DFT results

According to optB88-vdW, WK₃S₄ [I4̄3m, No. 217] has a mean density of states in a window of roughly ±0.4 eV centred on EF of 0.528 states/eV per atom.
According to r²SCAN+rVV10, V(Nb)⁰ (site 2 of 2) in Nb₃Ca₂O₈ [C2/m, No. 12] (26-atom cell) (remark: doubtful: a missing or small moment may come from starting with too little spin, or none) has a mean density of states in a window of roughly ±0.4 eV centred on EF of 0.097 states/eV per atom.
At the GGA-PBEsol level, Hᵢ⁰ in MgCa₃Ba₄ [P4/mmm, No. 123] (32-atom cell) shows a mean density of states in a window of roughly ±0.4 eV centred on EF of 1.361 states/eV per atom.
According to r²SCAN-L, Ag(Pd) in Pd₂CoFeP₂ [P4̄m2, No. 115] (1 in 8) has a mean density of states in a window of roughly ±0.4 eV centred on EF of 0.537 states/eV per atom.
According to HSE12s, V(Ir)⁰ (site 1 of 3) in Ir₇Fe [Fm3̄m, No. 225] (32-atom cell) has a mean density of states in a window of roughly ±0.4 eV centred on EF of 0.590 states/eV per atom, a spin polarization near the Fermi level of 0.78 % and a largest on-site spin moment of 3.941 μ_B.
According to HSEsol, V substituting for Sc in Sc2C [P-3m1] (1 in 18) has a mean density of states in a window of roughly ±0.4 eV centred on EF of 0.633 states/eV per atom.
At the optPBE-vdW level, Pt(Cu) in CuTi₅ [Cmmm, No. 65] (1 in 6) shows a mean density of states in a window of roughly ±0.4 eV centred on EF of 1.513 states/eV per atom.
According to r²SCAN, Mn(Co) in CoVSrP₂ [I4̄m2, No. 119] (1 in 5) has a mean density of states in a window of roughly ±0.4 eV centred on EF of 0.591 states/eV per atom, a spin polarization near the Fermi level of -6.60 %, a total magnetic moment per cell of 12.97 μ_B and a largest on-site spin moment of 3.208 μ_B.
According to GGA-PBEsol, Rh(Ge)⁰ (site 1 of 3) in Rh₃La₂MgGe₄ [P4̄m2, No. 115] (30-atom cell) has a mean density of states in a window of roughly ±0.4 eV centred on EF of 0.652 states/eV per atom.
According to LAK, Al₃Ti [I4/mmm, No. 139] has a mean density of states in a window of roughly ±0.4 eV centred on EF of 0.341 states/eV per atom.
According to r²SCAN-L, Br(S) in Th3P4-type La₃S₄ (1 in 16) (remark: doubtful: the average over energy may be far from the value at the Fermi level itself, and can even change the other way) has a mean density of states in a window of roughly ±0.4 eV centred on EF of 0.716 states/eV per atom.
At the r²SCAN level, Ba2SrZn2Ga2 [R-3m] shows a mean density of states in a window of roughly ±0.4 eV centred on EF of 0.776 states/eV per atom.
At the GGA-PBEsol level, a neutral vanadium-on-Ir antisite (next to 11 Ir and 1 V) in Ir₈V [I4/mmm, No. 139] (27-atom cell) shows a mean density of states in a window of roughly ±0.4 eV centred on EF of 0.912 states/eV per atom.
According to GGA-PBEsol, V(Se)⁰ in Sc₂Se [P3̄m1, No. 164] (27-atom cell) has a mean density of states in a window of roughly ±0.4 eV centred on EF of 1.197 states/eV per atom.
At the HISS level, V(Mg)⁰ in Ti₂Zr₃Mg [P4/mmm, No. 123] (24-atom cell) shows a mean density of states in a window of roughly ±0.4 eV centred on EF of 0.817 states/eV per atom.
At the GGA-PBEsol level, Ni(Co) in orthorhombic CoSe₂ (1 in 8) shows a mean density of states in a window of roughly ±0.4 eV centred on EF of 0.701 states/eV per atom.